Calculated properties

AlB2-type LuB2; PBEsol; elastic constant C13 81.91 GPa; elastic constant C33 364.6 GPa; elastic constant C44 189.1 GPa; VRH Poisson's ratio 0.129; longitudinal acoustic velocity (polycrystalline average) 6.601 km/s; speed of sound (shear waves, polycrystal) 4.307 km/s
VNbCN (space group P3m1); PBEsol; elastic constant C13 173.8 GPa; elastic constant C33 650.7 GPa; elastic constant C44 104.5 GPa; directionally averaged bare plasma frequency 4.524 eV; ħω_p,ab 4.495 eV; c-axis unscreened plasma energy 4.581 eV
tetragonal B2AsSb (space group No. 115); PBEsol; elastic constant C13 66.17 GPa; elastic constant C33 231.3 GPa; elastic constant C44 120.6 GPa; VRH Poisson's ratio 0.166; empirically estimated Vickers hardness 15.54 GPa; longitudinal acoustic velocity (polycrystalline average) 6.657 km/s
BeCdSSe (space group P3m1), -0.75% biaxial strain in the (0001) plane; PBEsol; elastic constant C13 43.57 GPa; elastic constant C33 165.5 GPa; elastic constant C44 23.40 GPa; strain energy per atom 0.740 meV atom⁻¹; mean in-plane stress σ∥ (positive = tensile) -0.797 GPa; VRH Poisson's ratio 0.322